Be/Sn co-substituted AlN in the layered hexagonal phase, kept flat, with cation-site fractions of 4.17% and 4.17%, respectively, fully relaxed Al₄₄Be₂Sn₂N₄₈ supercell, one special quasi-random structure
functional: HSE06 on r2SCAN+rVV10 geometries
remark: not checked against measurements
ΔEv relative to wurtzite (anion alignment): 1.14 eV
ΔCBM vs. wurtzite, anion alignment: 0.44 eV

4H-SiC (P63mc), As on Si's site next to Cl on C's site, 4H polytype, charge -1, spin 1/2, on the hexagonal site of C and the hexagonal site of Si, about C1 symmetry, nucleus: C with 4 Si at 1.88 to 1.89 Å, 4.42 Å from the atom with the most spin
functional: DD-PBE0 on HSE06 geometries
isotropic ¹³C hyperfine coupling constant: 25.6 MHz
dipolar ¹³C hyperfine coupling constant T (A∥ = a_iso + 2T): 1.21 MHz
site spin magnetisation (Voronoi-cell integration): 0.014 electrons

decomposition of surface-bound RhF₆ to surface-bound RhF₅ and F on Rh(111) with 9.9 coadsorbed H atoms per nm², lateral cell area: 1.01 nm²
functional: optB88-vdW//rev-vdW-DF2
remark: the same calculation in rev-vdW-DF2 missed its lab check on clean surfaces' barriers; any barrier to entering the layer is left out
transition-state level on the energy profile, with the gas-phase reactant as zero: -3.51 eV

amorphous mixed oxide of indium, gallium and zinc in the atomic proportions 2:1:3, In atom (bonded to 6 O; 3.85 Å from the defect) at an O vacancy (charge +2; the missing O was bonded to 2 In and 1 Zn; nearest metals In at 2.3 Å, In at 2.5 Å, Zn at 2.8 Å, Ga at 2.9 Å and Ga at 3.0 Å)
functional: r2SCAN
remark: such values missed their lab check, which had only other elements; a learned potential made the glass
¹¹⁵In NMR quadrupolar coupling parameter C_Q: -132 MHz
quadrupole asymmetry parameter η: 0.77

CdI2-type hafnium disulfide, strontium-for-hafnium substitution
functional: DD-RSH-CAM
maximum stable charge state, q_max: 2 e
lowest stable defect charge state: -2 e

ZrSiO4 (I41/amd), La on Zr's site next to interstitial H, charge +2, spin 1, about C1 symmetry, nucleus: Si with 4 O at 1.60 to 1.64 Å, 1.64 Å from the atom with the most spin
functional: r2SCAN on HSE06 geometries
remark: the defect's images may have set the spin's place
site spin magnetisation (Voronoi-cell integration): -0.014 electrons

anatase titanium dioxide, vanadium-for-titanium substitution, net spin moment: 0 μB for charge +1, 1 μB for charge 0
functional: HISS
remark: such values missed their lab check
relaxation energy in charge state +1, from the equilibrium geometry of charge state 0: 1.02 eV
S (q = +1, from the q = 0 geometry): 19
effective phonon energy ħΩ in charge state +1, along the +1/0 configuration coordinate: 46 meV
relaxation energy in charge state 0, from the equilibrium geometry of charge state +1: 1.28 eV
S (q = 0, from the q = +1 geometry): 25
effective phonon energy ħΩ in charge state 0, along the +1/0 configuration coordinate: 46 meV

H migration at Pd(111) (toward the bulk), 15.1 hydrogen adatoms per square nanometer (9 per cell), all left on the surface but the most weakly bound, which moves from its best surface site to its best buried site no deeper than 2.15 Å
functional: r2SCAN+rVV10 on rescaled rev-vdW-DF2 geometries
remark: not checked against measurements
overall energy barrier without zero-point correction: 0.50 eV

TiSi2 (Cmcm), Au on Ti's site, rich limits set by the pure elements or spontaneous vacancies, ignoring other compounds
functional: PBEsol on r2SCAN geometries
remark: not checked against measurements
defect formation energy of dissolved Au, Ti-rich chemical potentials, bulk Au reference: 4.42 eV
defect formation energy of dissolved Au, Si-rich chemical potentials, bulk Au reference: 2.41 eV

adsorbate-free InAs(110), reaction Te(C2H5)2(g) → TeC2H5* + C2H5* (dissociative adsorption; TeC2H5 goes to the In atom and C2H5 to the As atom) at two bonded surface atoms (bare In and bare As), lateral cell area of 1.57 nm²
functional: ωB97M-V//r2SCAN+rVV10
remark: r2SCAN+rVV10 missed its lab check on barriers
activation energy from the adsorbed state: 2.29 eV
energy of the transition state above the separated reactants: 0.91 eV
barrier for the reverse reaction: 2.53 eV

[Pd(C₂H₃N₃)(H₂O)₃]²⁺ + C₂H₃N₃ ⇌ [Pd(C₂H₃N₃)₂(H₂O)₂]²⁺ + H₂O in water, ligand, in any protonation state: 1,2,4-triazole
functional: ωB97M-V/SMD//B3LYP-D4 with no outer waters
remark: this method missed its lab check; the method's mean absolute error on like measurements is 9.3 log units
log K for binding at 25 °C: 8.3
ΔG° of reaction at 25 °C: -47.3 kJ/mol

silicon carbodiimide nitride (Si₂CN₄) (#41), lithium-for-silicon substitution
functional: r2SCAN
remark: this charge state isn't settled
nearest-neighbour Li–N distance, charge state +3: 1.86 angstrom
Δr(Li) from the lattice site, q = +3: 2.77 angstrom
nearest-neighbour Li–N distance, charge state -1: 1.86 angstrom
Δr(Li) from the lattice site, q = -1: 0.23 angstrom
nearest-neighbour Li–N distance, charge state -2: 1.93 angstrom
Δr(Li) from the lattice site, q = -2: 0.14 angstrom

amorphous Ga-Zn-O with Ga:Zn = 5:1, O atom (bonded to 2 Ga and 1 Zn; 3.01 Å from the defect) at an O vacancy (charge +2; the missing O was bonded to 2 Ga and 1 Zn; nearest metals Ga at 1.8 Å, Zn at 2.4 Å, Ga at 2.5 Å, Ga at 3.2 Å and Ga at 3.5 Å)
functional: HSE06 on r2SCAN geometries
remark: such values missed their lab check; a learned potential made the glass
nuclear quadrupole coupling constant C_Q of ¹⁷O: -5.91 MHz

amorphous mixed oxide of indium, gallium and zinc in the atomic proportions 10:1:1, O atom (bonded to 4 In; 3.42 Å from the defect) at an O vacancy (charge +2; the missing O was bonded to 2 In and 1 Zn; nearest metals Zn at 2.2 Å, In at 2.3 Å, In at 2.9 Å, Ga at 3.0 Å and In at 3.6 Å)
functional: HSE06 on r2SCAN geometries
remark: such values missed their lab check; a learned potential made the glass
nuclear quadrupole coupling constant C_Q of ¹⁷O: -4.14 MHz

Ni solute at the fcc Cu Σ5 (001) twist boundary, Cu-site substitution, solute areal density 1.56 nm⁻²
functional: r2SCAN + Landauer transport
remark: this method missed its lab check on pure metals' clean boundaries; the solute hardly binds there; the solute's site lies off the boundary plane; may not be converged
solute contribution to the specific grain boundary resistance: 0.017 fΩ m²
specific resistance: 0.175 fΩ m²
mean electron reflection probability: 16.3 %
Landauer G/A: 0.9270 ×10¹⁵ S/m²

bare (111) slab of bixbyite-phase Y₂O₃, F atom (bonded to 3 Y of the surface) of reacted MoF6 (split into F5Mo (on O and Y) and F (on Y)), adsorbate coverage of 0.52 per nm²
functional: r2SCAN+rVV10
remark: other products may be lower
minimum F–Y bond distance to the substrate: 2.40 angstrom
longest F–Y(surf) bond length: 2.54 angstrom
z − z(top heavy atom of the adsorbate-free surface): 0.1 angstrom

IGZO (InGaZnO₄) (#10), complex of antisite zinc on the gallium sublattice and a lithium-for-zinc substitution, Ga and Zn ordered in rows, charge +1, spin 3/2, about C1 symmetry, nucleus: Zn with 4 O at 1.94 to 1.98 Å, 6.26 Å from the atom with the most spin
functional: DD-PBE0 on HSE06 geometries
quadrupole coupling constant of ⁶⁷Zn: -6.42 MHz
site spin magnetisation (Voronoi-cell integration): 0.015 electrons

product adduct Ta(N(CH₃)₂)4(NH₂NH)···HN(CH₃)₂ of the gas-phase protolysis of Ta(N(CH₃)₂)5 by N₂H₄, spin singlet
functional: ωB97M-V//ωB97X-D3(BJ)
remark: not checked against measurements
enthalpy change from the free reactants at 298 K: -61.7 kJ/mol

alpha-cristobalite SiO₂ (101) surface carrying 4.9 × 10¹⁴ single silanols/cm², band of the antisymmetric N-C stretch of CH3 bonded to N (mixed with the rock of CH3 bonded to N; the lower in wavenumber of 2 such; one mode per cell) at the reacting site after the step O-Mo(NMe2)3* → O-MoH(NMe2)2* + MeN=CH2 (earlier: Mo(NMe2)4 binds at O-H and loses NMe2 as HNMe2), A_cell = 1.6 nm²
functional: PBEsol
remark: not checked against measurements; the product may have lower forms
infrared intensity I⊥ (per cell, field perpendicular to the surface plane): 0.0 km/mol

Ge(111), with one Cl on each top Ge atom, after adsorbing 4.8 Cl per nm², reaction 1/2 Cl2(g) → Cl(surface), 1.25 nm² cell
functional: HSE06//r2SCAN+rVV10
remark: r2SCAN+rVV10 missed its lab check on metals; a rebuilt layer, which a real surface needn't reach
mean differential reaction energy over the range from zero to this coverage: -0.88 eV
average reaction energy from 3.2 per nm² to this coverage: -1.54 eV

tungsten adatom on iron (100)
functional: transition-state theory on RPBE
remark: the same calculation in r2SCAN+rVV10 missed its lab check on barriers
adatom hop rate per path along the easy diffusion direction at 25 °C: 160000 s⁻¹
adatom hop rate per path along the easy diffusion direction at 100 °C: 4e+06 s⁻¹
adatom hop rate per path along the easy diffusion direction at 250 °C: 1.5e+08 s⁻¹
adatom hop rate per path along the easy diffusion direction at 400 °C: 1.1e+09 s⁻¹

niobium trialuminide (NbAl₃) (#139), lanthanum diffusion via vacancies, replacing aluminum, with an aluminum-site vacancy as its partner
functional: r2SCAN
remark: not checked against measurements
Eb(solute–vacancy), with Eb > 0 for attraction: 1.43 eV

tantalum disilicide (TaSi₂) (#180), chromium-for-tantalum substitution
functional: PBEsol on r2SCAN geometries
remark: not checked against measurements
Cr impurity formation energy, referenced to bulk Cr and bulk Ta: 1.05 eV

organosilicate glass (SiCOH) with one methyl group to each Si (modelled as Si22C22O33H66), reaction Si-CH3 + HBr → Si-Br + CH4 of one molecule with one Si-CH3 bond, at one 1.85 Å bond picked for a low transition state, with the attacked Si bonded to 2 O and 2 C, and the leaving C to 3 H and 1 Si at angles of 111°, 111° and 113° to the bond, in the product
functional: r2SCAN+rVV10
remark: the glass is a bond-switching model
Si(attacked)–Br(molecule) distance: 2.22 angstrom

hydroxylated bixbyite In₂O₃(111) with 3.4 bridging OH/nm², reaction O-H* + O-InMe(dmp)* → (O)2In(dmp)* + CH4 (later ligand exchange; following O-H* + InMe2(dmp) → O-InMe(dmp)* + CH4; the grafted In is bonded to one O and one OH of the surface; dmp = 3-dimethylaminopropyl), lateral cell area of 1.78 nm²
functional: HSE06-D3(BJ)//r2SCAN+rVV10
remark: not checked against measurements; may be largely strain
energy change of reaction, final state = separated products: 1.83 eV
ΔEr to the adsorbed product state, prior to desorption: 1.56 eV
E_des of the gaseous product: 0.27 eV

hydroxylated m-ZrO₂(001) at a bridging OH coverage of 7.5 nm⁻², O atom (in C2H3O2; bonded to C; accepting 2 H bonds from O) of reacted acetic acid (split into C2H3O2 (on Zr) and H (on O)), adsorbate coverage of 0.93 per nm²
functional: r2SCAN on r2SCAN+rVV10 geometries
remark: other products may be lower
Q_Bader of O (ground state): -1.24 e
QTAIM charge of O in the presence of the core hole, including the hole's charge: -0.71 e
increase in the adsorbate's Bader electron population with the core hole (an overestimate of the charge transfer): 0.18

normal As-As bond close to the interface between Al₂O₃ and the As-terminated GaAs(001) surface, 1.5 Å into the GaAs from interface 2, the lower As-terminated (001) face of GaAs against Al2O3, total charge 0, reaction: among the atoms of As-As + H2, a step that breaks As-As, As-H, As-H, O-Al and Al-H and forms As-H, As-H and As-H
functional: HISS
remark: one path at one site in one model; a more direct path may be much lower; an end point may not be fully relaxed; more than one step, with one saddle converged; not checked against measurements
forward activation energy: 1.10 eV
reverse energy barrier: 1.41 eV

isolated slab with 6 metal-atom layers built from bulk ferroelectric Pca21 Hf₀.₅Zr₀.₅O₂ in the (100) orientation, polar axis c, Hf and Zr in alternate planes, 1×2 cell, bare, doped with 1 Ta for Hf and 1 N for O per 51 Å² cell, dopants in the second cation layer at the face with the lower vacuum level before doping
functional: one-shot HSE06 on r2SCAN+rVV10 orbitals and geometries
remark: not checked against measurements; the doped film is only metastable; the k-mesh can miss a band edge
IP (face with the higher vacuum level prior to doping): 8.36 eV
IE on the side of the slab with the lower vacuum level before doping: 8.09 eV
EA of the face with the higher vacuum level before doping: 3.32 eV
electron affinity of the surface that had the lower vacuum level before doping: 3.05 eV
theoretical bandgap energy (counting any surface states): 5.04 eV

aqueous cleavage of the Si-O bond of SiF-O at a bridgehead of the cage Si(OSiH2O)3SiH (a cluster model of SiO2) by HF, 3 extra explicit H2O, [etchant] = 1 M, associative pathway
functional: ωB97M-V/C-PCM//B3LYP-D4
remark: this method missed its lab check
Gibbs free energy barrier at 25 °C (largest rise from the reactants or any preceding minimum): 63.7 kJ/mol
base-10 logarithm of the per-bond Eyring rate in s⁻¹ at 25 °C and an etchant concentration of 1 mol L⁻¹: 1.6

otherwise clean (110)-oriented AlSb surface, reaction AsH3(g) + CH3* → AsH2* + CH4(g) (exchange with a surface group; the molecule's H atom bonds to the surface group's C atom, and the rest of the molecule stays on the surface) at a surface Al atom, with an H-terminated Sb neighbour, 1.61 nm² supercell
functional: r2SCAN+rVV10
ΔE_ZPE of the intrinsic activation barrier (adsorbed state → TS): -0.06 eV
zero-point energy correction to the transition-state energy relative to the separated reactants: 0.00 eV
zero-point vibrational energy (ZPVE) correction to the adsorption energy of the reactant before it reacts: 0.06 eV
zero-point energy correction to the reaction energy from the separated reactants to the separated products: 0.08 eV

reaction Sc(acac)3* + H* → Sc(acac)2* + Hacac* on Sc/Si-terminated ScSi(010) (axes c < a < b), Hacac: acetylacetone (enol), acac: acetylacetonate
functional: harmonic transition-state theory on optB88-vdW//rev-vdW-DF2
remark: the same calculation in rev-vdW-DF2 missed its lab check on barriers
common logarithm of the rate constant of the forward reaction in s⁻¹ per site, at 200 °C and unit coverages: -16.3
common logarithm of the rate constant of the forward reaction in s⁻¹ per site, at 300 °C and unit coverages: -11.1
common logarithm of the rate constant of the forward reaction in s⁻¹ per site, at 400 °C and unit coverages: -7.4
log10 of the backward rate constant in site⁻¹ s⁻¹ at 300 °C and unit coverages: -8.8

Zn at an Ru site in a-Ru₅₀Zr₅₀, mean value over the sites sampled
functional: PBEsol on r2SCAN geometries
remark: not checked against measurements; a learned potential made the glass
substitution energy relative to bulk Zn and bulk Ru: -0.05 eV